Computed values

Crystal	Symmetry	Case	Theory	Remark	Result
C	Fd-3m	Ge on C's site next to O on C's site, charge -1, spin 1/2, about C1 symmetry, nucleus: C with 4 C at 1.52 to 1.55 Å, 2.29 Å from the atom with the most spin	r2SCAN on HSE06 geometries	in a test radical the isotropic part was over 25% off the all-electron value	¹³C Fermi contact term a 60.1 MHz; ¹³C anisotropic hyperfine parameter b (A∥ = a + 2b) 5.09 MHz
3C-SiC	F-43m	Ru on Si's site, 3C polytype, charge +1, spin 1/2, about D2d symmetry, nucleus: C with 3 Si at 1.90 to 1.92 Å and 1 Ru at 1.96 Å, 1.96 Å from the atom with the most spin, mean of 4 alike	HSE06 hybrid DFT	-	¹³C Fermi contact term a -10.8 MHz; ¹³C anisotropic hyperfine parameter b (A∥ = a + 2b) 3.91 MHz; ∫(ρ↑ − ρ↓) dV over the atom's Voronoi cell 0.019 electrons; s contribution to the site's PAW-sphere spin magnetisation -0.001 electrons; N_p↑ − N_p↓ in the atom's PAW sphere 0.005 electrons